DFT results

| formula | symmetry | functional | CBM effective mass [mₑ] |
|---|---|---|---|
| K2Na2Sb2F10·3H2O | Cmcm | DFT (r2SCAN) | 1.40 |
| CsBiBe2Cl8 | R-3 | r²SCAN+rVV10 | 4.10 |
| erbium niobate | C2/c | DFT (r2SCAN) | 2.00 |
| K$_2$SiH$_2$F$_4$ | C2/m | DFT (r2SCAN) | 1.40 |
| CaMg$_2$Al$_6$O$_{12}$ (calcium magnesium aluminum oxide) | P$\bar{6}$ | DFT (r2SCAN) | 1.30 |
| Na$_4$IrO$_4$ (sodium iridium oxide) | I4/m | DFT (r2SCAN) | 13.00 |
| Sr$_2$Ag(BO$_3$)$_2$ | C2/m | DFT (r2SCAN) | 1.20 |
| BaLa$_2$Cr$_2$TiO$_9$ | Cmmm | r²SCAN+U | 3.80 |
| YNiSb (yttrium nickel antimonide) | F$\bar{4}$3m | DFT (r2SCAN) | 0.68 |
| TlSrRhF$_6$ (thallium strontium rhodium fluoride) | Imma | DFT (r2SCAN) | 2.30 |
| C14H13N3 | P-1 | r²SCAN+rVV10 | 7.00 |
| Rb$_2$KIrF$_6$ (rubidium potassium iridium fluoride) | Fm$\bar{3}$m | DFT (r2SCAN) | 2.80 |